Computed values

FeSb2 (iron diantimonide) (Pnnm, #58), (0 0 1)-oriented surface, 7.8 Å film; DFT (PBEsol) (remark: doubtful); average nearest-neighbor distance ⟨dNN⟩ 2.463 Å; separation of the film's two opposite outermost atomic planes 6.177 Å; shortest interatomic distance 2.430 Å
Mn2RuGe (Ama2), (100) surface, 4.1 Å film; DFT (PBEsol); average nearest-neighbor distance ⟨dNN⟩ 2.473 Å; separation of the film's two opposite outermost atomic planes 2.636 Å; shortest interatomic distance 2.421 Å
CaCdI4 (P2/m), sheet, 3 layers; PBE+D3(BJ); average nearest-neighbor distance ⟨dNN⟩ 3.038 Å; thickness between the outermost atoms 17.42 Å; average layer-to-layer distance 6.909 Å
In2O3 (indium sesquioxide) (C2/m, #12), (1 0 0)-oriented surface, 6.4 Å film; DFT (PBE); average nearest-neighbor distance ⟨dNN⟩ 2.092 Å; separation of the film's two opposite outermost atomic planes 4.460 Å; shortest interatomic distance 2.071 Å
Fe2Co2PtNi(0 1 0) surface (Amm2, #38), 5.5 Å film; DFT (PBEsol); average nearest-neighbor distance ⟨dNN⟩ 2.468 Å; separation of the film's two opposite outermost atomic planes 3.696 Å; shortest interatomic distance 2.416 Å
KNa2AsO4(1 0 0) surface (I-42m, #121), 8.6 Å film; DFT (r2SCAN); average nearest-neighbor distance ⟨dNN⟩ 1.953 Å; separation of the film's two opposite outermost atomic planes 7.567 Å; shortest interatomic distance 1.677 Å
Cu2CdSn(11-20) surface (P-6m2, #187), 8.4 Å film; DFT (PBE); average nearest-neighbor distance ⟨dNN⟩ 2.585 Å; separation of the film's two opposite outermost atomic planes 6.319 Å; shortest interatomic distance 2.487 Å
WMo4 (Fmmm), (010) surface, 8.9 Å film; DFT (PBEsol); average nearest-neighbor distance ⟨dNN⟩ 2.645 Å; separation of the film's two opposite outermost atomic planes 6.528 Å; shortest interatomic distance 2.636 Å
MnCl3 (manganese trichloride) (P3_212, #153), freestanding sheet, 2 layers; rVV10 (remark: not the ground state); average nearest-neighbor distance ⟨dNN⟩ 2.289 Å; thickness between the outermost atoms 8.611 Å; average layer-to-layer distance 5.789 Å
HfTiSi2 (P21/m), (010) surface, 3.7 Å film; DFT (PBEsol); average nearest-neighbor distance ⟨dNN⟩ 2.529 Å; separation of the film's two opposite outermost atomic planes 2.131 Å; shortest interatomic distance 2.404 Å
GeSc2Se2Te2(0 1 0) surface (Imm2, #44), 5.7 Å film; DFT (PBEsol); average nearest-neighbor distance ⟨dNN⟩ 2.655 Å; separation of the film's two opposite outermost atomic planes 3.244 Å; shortest interatomic distance 2.543 Å
Cu2S (cuprous sulfide) (P4_32_12, #96), (0 0 1)-oriented surface, 7.8 Å film; DFT (r2SCAN); average nearest-neighbor distance ⟨dNN⟩ 2.214 Å; separation of the film's two opposite outermost atomic planes 6.489 Å; shortest interatomic distance 2.115 Å
Sc3Al2N5(0 1 0) surface (Immm, #71), 4.4 Å film; DFT (PBE); average nearest-neighbor distance ⟨dNN⟩ 2.090 Å; separation of the film's two opposite outermost atomic planes 2.362 Å; shortest interatomic distance 2.021 Å
L11 PtCu (R-3m), (10-10) surface, 4.7 Å film; DFT (PBE); average nearest-neighbor distance ⟨dNN⟩ 2.553 Å; separation of the film's two opposite outermost atomic planes 3.729 Å; shortest interatomic distance 2.500 Å
Sb2S3 (C2/m), sheet, 1 layer; PBE+D3(BJ); average nearest-neighbor distance ⟨dNN⟩ 2.503 Å; thickness between the outermost atoms 6.649 Å; length of lattice vector a 3.787 Å; lattice constant b 13.92 Å
SrO (strontia), (001) thin film, about 13 Å thick, with Mn for the outermost Sr; DFT (PBEsol); average nearest-neighbor distance ⟨dNN⟩ 2.268 Å; thickness between the outermost atoms 9.811 Å; first-neighbor distance from a substitutional site to the film's host atoms 2.083 Å